Compound; Space group; System; Method; Remark; Result; measured
Ga3O4F; P-3; -; HSE06; -; "calculated least direct gap 5.01 eV; calculated band gap with spin-orbit coupling 4.82 eV"; -
In4AlSbAs4; I-4; -; the study of doping limits (r²SCAN, against HSE06's band edges); -; "p-type doping limit above the valence-band top -0.36 eV; n-type doping limit below the conduction-band bottom -0.91 eV"; -
Mg2Zr6N9; C2/m; -; r2SCAN; -; formation energy -1.7 eV/atom; -
Hf3Sn2O8 (10-1); Pc; -; r2SCAN; -; surface energy 0.9 J/m2; -
Na2Y2Cd3; I4/mmm; -; r²SCAN+rVV10; -; bulk modulus 19 GPa; -
BeTe; F-43m; -; HSE06; -; formation energy -0.5 eV/atom; -
In2SbTe; R3m; -; r²SCAN+rVV10; -; elongation of the equilibrium shape 1; -
LiAl5Sb4Te2; C2; -; r²SCAN+rVV10; -; formation energy -0.4 eV/atom; -
Tb5Ag2Sb; Pna21; (110) surface; r²SCAN+rVV10; -; surface energy 1.2 J/m2; -
Ba4Nb6O19; I23; -; r2SCAN; -; volume 15 Å³/atom; -
Sc9Al; Amm2; -; r2SCAN; the magnetic order is undecided; "largest atomic moment 0.46 μB; magnetisation 0.25 T; size of the spin polarisation at Fermi level 11 %; lead of parallel spins over the best other order 1 meV per magnetic atom"; -
SrYMgTaO6; P-1; -; HSE06; -; calculated band gap 5.9 eV; -
Zn4GaAl5S12; P1; -; r2SCAN; -; volume 22 Å³/atom; -
scheelite HfGeO4; -; -; r²SCAN+rVV10; -; net magnetic moment 0.0 μB/atom; -
Ni6V2O9 (2-1-12); P-31c; -; r2SCAN; -; surface energy 1.3 J/m2; -
La6MgO4(PO4)4; P-1; -; HSE06; -; static dielectric constant 17; -
KNa2Li6Sb3 (132); Immm; -; r2SCAN; -; surface energy 0.5 J/m2; -
cobalt blue (CoAl2O4); -; -; r²SCAN+U; -; "density 4.41 g/cm³; energy above competing phases -54 meV/atom"; density 4370 kg/m³ (291 K)
Bi2SeS2; R-3m; -; r²SCAN+rVV10; -; "density 6.85 g/cm³; energy above competing phases 42 meV/atom; cohesive energy 3.18 eV/atom"; -
KThAsSe; R3m; -; r2SCAN; -; volume 32 Å³/atom; -
Zr4TiAgIn2 (001); I4/mcm; -; r2SCAN; -; surface energy 1.5 J/m2; -
Sn2As; R-3m; -; rev-vdW-DF2; -; "density 6.57 g/cm³; energy above competing phases 58 meV/atom; states at Fermi level 0.42 per eV per atom"; -
Ga4As3P (331); P-43m; -; r²SCAN+rVV10; may be polar; surface energy 1.1 J/m2; -
Dy3YSe6; R3; -; HSE06; 4f levels left out; calculated band gap 2.8 eV; -
Cd2SCl2; P-3m1; -; r²SCAN+rVV10; -; bulk modulus 33 GPa; -
Cs2PbTe2 (010); Ibam; -; r2SCAN; -; ionization energy 3.4 eV; -
Sr24RuSi8O7; P-1; -; r²SCAN+rVV10; -; calculated band gap 0.5 eV; -
Ba5LaAu2Sc3O10; Cmcm; -; r2SCAN; -; "density 6.23 g/cm³; cohesive energy 5.93 eV/atom"; -
scheelite-type ZrSiO4; -; Ag_i center; the study of a defect (r²SCAN, against HSE06's band edges); -; "defect's formation energy in mid-gap, under the growth that favours it 6.86 eV; mid-gap cost of interstitial Ag from its element 6.86 eV"; -
Sr3LaAl2Ta2O12 (210); Pn-3m; -; r2SCAN; -; surface energy 1.4 J/m2; -
Zr2OsPd2Cd2; I4/mmm; -; r2SCAN; -; bulk modulus 119 GPa; -
Sc3Zr4Ir4Cu3Sn3Sb4 (22-3); C2; -; r2SCAN; may be polar; surface energy 1.7 J/m2; -